DFT results

Within DFT-r2SCAN, CsNa3Hg4F12 [Im-3] is found to have a V_zz at the Cs nucleus of 0.00 ×10²¹ V/m², a V_zz at the Na nucleus of 2.53 ×10²¹ V/m², an asymmetry parameter η of the Na EFG tensor of 0.02, a magnitude of the Na quadrupole coupling constant of 6.37 MHz, a frequency of the uppermost Na NQR line of 3.18 MHz and a V_zz at the F nucleus of 9.55 ×10²¹ V/m².

Within r2SCAN+rVV10, At₆Li₂Pu [P-31m] is found to have a V_zz at the Li nucleus of 0.00 ×10²¹ V/m², a V_zz at the At nucleus of 31.7 ×10²¹ V/m² and an asymmetry parameter η of the At EFG tensor of 0.16.

Within r2SCAN+rVV10, Na₂PRbSe₄ [P-42₁c] is found to have a V_zz at the Rb nucleus of -2.88 ×10²¹ V/m², an asymmetry parameter η of the Rb EFG tensor of 0.00, a magnitude of the Rb quadrupole coupling constant of 9.28 MHz, a frequency of the uppermost Rb NQR line of 4.64 MHz, a V_zz at the Na nucleus of -0.94 ×10²¹ V/m² and an asymmetry parameter η of the Na EFG tensor of 0.21.

C₁₉H₁₂ClN₃O [P-1] was studied in r2SCAN+rVV10, where its V_zz at the O nucleus equals -17.4 ×10²¹ V/m², its asymmetry parameter η of the O EFG tensor equals 0.28, its magnitude of the O quadrupole coupling constant equals 10.8 MHz, its frequency of the uppermost O NQR line equals 3.19 MHz, its V_zz at the Cl nucleus equals 33.8 ×10²¹ V/m² and its asymmetry parameter η of the Cl EFG tensor equals 0.13.